Calculated properties

C10H12N2OS2 (P-1) was studied in r2SCAN+rVV10 shifted to the HSE06 gap, where its ν_d equals 7.5. Within r2SCAN+rVV10 shifted to the HSE06 gap, C12H17N3O3 (P-1) is found to have a ν_d of 3.9. K2PdF5 (P4/mmm) was studied in r2SCAN shifted to the HSE06 gap, where its ν_d equals 2.7. C17H17N3OS (P-1) was studied in r2SCAN+rVV10 shifted to the HSE06 gap, where its ν_d equals 6.3. Within r2SCAN+rVV10 shifted to the HSE06 gap, C3H3NO2S2 (P21/c) is found to have a ν_d of 8.0. C16H18O6 (P-1) was studied in r2SCAN+rVV10 shifted to the HSE06 gap, where its ν_d equals 8.2. Within r2SCAN shifted to the HSE06 gap, RbNiH3 (P6_3/mmc) is found to have a ν_d of 5.0. NaCl5 (Cm) was studied in r2SCAN+rVV10 shifted to the HSE06 gap, where its ν_d equals 15.